When Ag6BaInSr (P3m1) is calculated with r2SCAN+SOC, the ΔH_f is -0.2 eV atom⁻¹.
We ran DFT-HSE06 on MgLaAu4Zn2 (R-3m) (remark: doubtful: it includes the strain energy of another functional's geometry) and found that its ΔH_f is -0.5 eV atom⁻¹.
We ran DFT-r2SCAN on Ni3Ru4 (C2/m) and found that its ΔH_f is 0.1 eV atom⁻¹.
We ran DFT-r2SCAN on CuNiSi2Y (I-4m2) and found that its ΔH_f is -0.8 eV atom⁻¹.
We ran BLYP on Pb4S3Se (P21/m) (remark: doubtful: it includes the strain energy of another functional's geometry) and found that its ΔH_f is -0.6 eV atom⁻¹.
When Bi4Se7S (Cm) is calculated with rev-vdW-DF2, the ΔH_f is -0.3 eV atom⁻¹.
We ran DFT-HSE06 on an ultrathin sheet of Ge2SSe (P2_1/c) (1L nanosheet) (remark: doubtful: it includes the strain energy of another functional's geometry) and found that its ΔH_f is -0.2 eV atom⁻¹.
We ran MACE-MPA-0 (machine-learned potential) on Bi4O3S3 (Cc) and found that its ΔH_f is -0.8 eV atom⁻¹.
When V4Se7S (P3m1) is calculated with HSE06+D3(BJ) (remark: doubtful: it includes the strain energy of another functional's geometry), the ΔH_f is -0.8 eV atom⁻¹.
We ran DFT-r2SCAN on C2NbTa2W (P3m1) and found that its ΔH_f is -0.5 eV atom⁻¹.
We ran r2SCAN+rVV10 on MoS3Se3SnW (Cm) (remark: doubtful: it includes the strain energy of another functional's geometry) and found that its ΔH_f is -0.5 eV atom⁻¹.
When AgBaF6 (R-3m) is calculated with DFT-r2SCAN, the ΔH_f is -2.2 eV atom⁻¹.
We ran DFT-r2SCAN on F6GaHgTl (P312) and found that its ΔH_f is -2.3 eV atom⁻¹.
When Cs2Ge2Hg3S8 (P-1) is calculated with DFT-r2SCAN, the ΔH_f is -0.7 eV atom⁻¹.
When Ge2Pd5Y2 (P4/mmm) is calculated with DFT-HSE06 (remark: doubtful: it includes the strain energy of another functional's geometry), the ΔH_f is -1.0 eV atom⁻¹.
When AlNi3 (P6_3/mmc) is calculated with MACE-MPA-0 (machine-learned potential), the ΔH_f is -0.4 eV atom⁻¹. Experiment gives AlNi3 (L1_2, Pm-3m) a formation enthalpy of -37.5 kcal/mol.